Calculated properties

tetragonal K5AuO2S in P4/mmm, no. 123 / r2SCAN / electron effective mass 0.92 electron masses
NaTlZnS2 in C2/m, on the lattice of NaTlCdS2 / PBEsol (remark: doubtful) / static dielectric constant 15.0
tetragonal ordered Rb0.5Li0.5GaS2 in I-4, no. 82 / GAM / volume 25.1 Å³ per atom
chalcopyrite CuTlTe2 / PBEsol / density of states within about 0.2 eV of the Fermi level 0.126 states/eV per atom
Sc2BrCl5 in P1 / rVV10 / volume 26.5 Å³ per atom
trigonal HfSSe in P3m1, no. 156, -1.6% (0001) biaxial strain / r²SCAN+D3(BJ) / lowest optical phonon at the zone centre (negative if imaginary) 18.54 cm⁻¹
monoclinic ordered AuGaTe0.5Se1.5 in C2, no. 5 / HSE06 / electron effective mass 0.08 electron masses
Ba2N2H in C2/c, +2% biaxial strain in the (001) plane / PBEsol / volume 20.3 Å³ per atom
rhombohedral Na2InSbBr6 in R3, no. 146 / evGW0@PBEsol / calculated band gap 3.31 eV
trigonal ordered W0.5Mo0.5S0.25Se1.75 in P3m1, no. 156 / r²SCAN+rVV10 (remark: without LO-TO splitting) / highest zone-center phonon 436 cm⁻¹
cubic NbMnRuIr in F-43m, no. 216, -0.5% (111) biaxial strain / PET-OMat-S (machine-learned potential) / lowest optical phonon at the zone centre (negative if imaginary) 159.8 cm⁻¹
rhombohedral TiAlH6 in R-3, no. 148, cell parameters taken from CrAlH6 / HSE06 (remark: doubtful: the run may have ended in a false, metastable or unconverged electronic or spin state) / calculated band gap 0.00 eV
tetragonal Cu2CdSnTe4 in I-42m, no. 121 / vdW-DF3-opt1 (remark: doubtful: it includes the strain energy of another functional's geometry) / formation energy -0.14 eV per atom
tetragonal ordered Mg0.25Cd0.25Zn0.5 in I4/mmm, no. 139 / PBEsol / elastic constant C33 77.14 GPa / elastic constant C44 11.25 GPa / Drude plasma energy (mean over directions) 9.324 eV / Drude plasma energy (in the basal plane) 9.180 eV / Drude plasma energy (along c) 9.605 eV / resistivity times mean free path, ρλ (mean over directions) 7.887 10⁻¹⁶ Ω m²
orthorhombic Ta3MoSiP3 in Amm2, no. 38 / PET-OMAD-S (machine-learned potential) / formation energy -0.80 eV per atom
orthorhombic Si4C3Ge in Pmm2, no. 25, +2% biaxial strain in (001), no Poisson relaxation / MS-B86bl / density of states within about 0.2 eV of the Fermi level 0.098 states/eV per atom / mean in-plane stress, positive in tension 7.250 GPa
ZnO, shear strain of +3% between the [1-100] and [11-20] directions / PBEsol / lowest optical phonon at the zone centre (negative if imaginary) 86.87 cm⁻¹
monoclinic Cd2HgSe3 in Cc, no. 9 / MS2 (remark: doubtful: it includes the strain energy of another functional's geometry) / formation energy -0.45 eV per atom
triclinic Ti4CoIrAl4 in P-1, no. 2 / r2SCAN / mean distance from Ir to its 8 nearest neighbours 2.623 Å
ZnSe in R3m, +1% biaxial strain in the (0001) plane / HSE06 / lowest optical phonon at the zone centre (negative if imaginary) 44.86 cm⁻¹
cubic K2HgSe in Fm-3m, no. 225 / SevenNet-0 (machine-learned potential) / formation energy -0.76 eV per atom
In3BiTe4 in I4/mmm / r2SCAN / lattice constant a 6.306 Å / lattice constant c 12.75 Å / density 6.969 g/cm³ / mean distance to the nearest neighbour 3.153 Å
orthorhombic V9Ti2Re in Cmmm, no. 65, +2% (010) biaxial strain / PET-OMat-S (machine-learned potential) / volume 14.2 Å³ per atom
tetragonal ZrAu2 in I4/mmm, no. 139, cell parameters taken from NbAu2 / HSE06 / calculated band gap 0.00 eV